Computed values

With MACE-MPA-0 (machine-learned potential), we obtain for the CoMnV₂ (110) surface (space group P4/mmm, no. 123) (6.1 Å thin film) a surface energy of 2.26 J/m².
With r²SCAN+SOC, we obtain for the α′-Ag₃In (111) surface (7.3 Å thin film) (remark: doubtful: it includes the strain energy of another functional's geometry) a surface energy of 0.74 J/m².
With PBEsol, we obtain for the MgO₃Zn₂ (001) surface (space group Immm, no. 71) (13.5 Å thin film) a surface energy of 1.76 J/m².
With MACE-MPA-0 (machine-learned potential), we obtain for the (110) surface of SrCu2N2 (space group P2/m) (7.5 Å film) a surface energy of 0.32 J/m².
With PBE, we obtain for the (100) surface of rutile VO2 (space group P42/mnm) (11.3 Å film) (remark: doubtful: it includes the strain energy of another functional's geometry) a surface energy of 0.56 J/m².
Calculations on the delta′-dititanium nitride (001) surface (6.6 Å thin film) with PET-MAD-S 1.6 (machine-learned potential) yield a surface energy of 2.11 J/m².
Calculations on the yttrium niobate (001) surface (space group P2/c, no. 13) (10.6 Å thin film) with SevenNet-0 (machine-learned potential) yield a surface energy of 0.84 J/m².
Calculations on the ordered Sn₀.₂Ge₀.₈Se₀.₂Te₀.₈ (11-20) surface (space group R3m, no. 160) (6.3 Å thin film) with PET-OMAD-S (machine-learned potential) yield a surface energy of 0.50 J/m².
With PBEsol, we obtain for the 2H-aluminium phosphide (11-20) surface (11.6 Å thin film) a surface energy of 0.90 J/m².
Calculations on the GeSiTi (010) surface (space group Fdd2, no. 43) (10.8 Å thin film) with RPBE (remark: doubtful: it includes the strain energy of another functional's geometry) yield a surface energy of 1.50 J/m².
With PET-MAD-S 1.6 (machine-learned potential), we obtain for the CrB-type calcium monosilicide (001) surface (11.7 Å thin film) a surface energy of 0.91 J/m².
Calculations on the (100) surface of Ti2NiSn (space group Ama2) (6.8 Å film) with r2SCAN yield a surface energy of 1.35 J/m².
Calculations on the ordered In₀.₂₅Ga₀.₇₅As (010) surface (space group Cm, no. 8) (8.3 Å thin film) with PET-MAD-S 1.6 (machine-learned potential) yield a surface energy of 0.54 J/m².
With MACE-MPA-0 (machine-learned potential), we obtain for the B₈FeMn (110) surface (space group P2/m, no. 10) (10.0 Å thin film) a surface energy of 1.99 J/m².
With PBEsol, we obtain for the monoclinic zirconium dioxide (010) surface (7.8 Å thin film) a surface energy of 2.46 J/m². Measurements on ZrO2 (monoclinic, P21/c) find a mean surface energy of 3.4 J/m² (surface enthalpy, anhydrous surface, averaged over facets, calorimetry on nanoparticles).
Calculations on the ordered NaMgSb₀.₅As₀.₅ (110) surface (space group Pmma, no. 51) (9.0 Å thin film) with PBE (remark: doubtful: it includes the strain energy of another functional's geometry) yield a surface energy of 0.50 J/m².
Calculations on the manganese(II) selenide (10-10) surface (space group P6₃/mmc, no. 194) (6.5 Å thin film) with LDA (remark: not the ground state; doubtful: it includes the strain energy of another functional's geometry) yield a surface energy of 0.76 J/m².
Calculations on the strontium carbonate (110) surface (space group Pnma, no. 62) (8.4 Å thin film) with PBE yield a surface energy of 0.59 J/m².
With LDA, we obtain for the (001) surface of K2NiF4-type Ba2RuO4 (space group I4/mmm) (6.7 Å film) (remark: doubtful: it includes the strain energy of another functional's geometry) a surface energy of 0.58 J/m².
With Stillinger-Weber (force field), we obtain for the (110) surface of zinc-blende CdS (space group F-43m) (12.5 Å film) a surface energy of 0.92 J/m².
Calculations on the (110) surface of Ru (space group Fm-3m) (13.2 Å film) with EAM (force field) yield a surface energy of 2.90 J/m².
Calculations on the (100) surface of γ-Nb4N3 (space group I4/mmm) (8.7 Å film) with PBEsol yield a surface energy of 1.87 J/m².
Calculations on the (010) surface of Ti2Al2CN (space group Imm2) (8.3 Å film) with PBE (remark: doubtful: it includes the strain energy of another functional's geometry) yield a surface energy of 1.11 J/m².
With PBEsol, we obtain for the orthorhombic magnesium silicon nitride (100) surface (space group Pna2₁, no. 33) (13.2 Å thin film) a surface energy of 2.04 J/m².
Calculations on the CuGa₂ (110) surface (space group Fm-3m, no. 225) (4.1 Å thin film) with PBEsol yield a surface energy of 1.03 J/m².
With PET-OMat-S (machine-learned potential), we obtain for the Al₃Ni₂Ti (10-10) surface (space group P-3m1, no. 164) (9.7 Å thin film) a surface energy of 1.34 J/m².
With LDA, we obtain for the CoPZr₂ (010) surface (space group P2₁/m, no. 11) (7.3 Å thin film) (remark: doubtful: it includes the strain energy of another functional's geometry) a surface energy of 2.25 J/m².
With MACE-MPA-0 (machine-learned potential), we obtain for the CsCl-type AuMg (110) surface (11.5 Å thin film) a surface energy of 0.71 J/m².
With optB88-vdW, we obtain for the ordered CdSe₀.₅Te₀.₅ (11-20) surface (space group P3m1, no. 156) (4.5 Å thin film) (remark: doubtful: it includes the strain energy of another functional's geometry) a surface energy of 0.30 J/m².
With PBE, we obtain for the CoFe₂ (110) surface (space group Cmme, no. 67) (3.5 Å thin film) a surface energy of 2.46 J/m².
With r2SCAN, we obtain for the ordered In₀.₅Al₀.₅As₀.₅Sb₀.₅ (11-20) surface (space group R3m, no. 160) (7.8 Å thin film) (remark: doubtful: it includes the strain energy of another functional's geometry) a surface energy of 0.38 J/m².
With PET-MAD-S 1.6 (machine-learned potential), we obtain for the (100) surface of marcasite-type RuAs2 (space group Pnnm) (13.6 Å film) a surface energy of 2.10 J/m².